Calculated properties

Ru [P63/mmc], Al-Cl pair (Al on Ru's site and Cl off-centre on a vacant Ru site), 96-site supercell, 3.68 Å apart, on lattice sites 4.27 Å apart, sharing 3 host neighbours, Cl beside 3 Ru
functional: DFT (r2SCAN)
minimum Cl-Ru distance: 2.27 angstrom
offset Δr(Cl) from the lattice site: 0.58 angstrom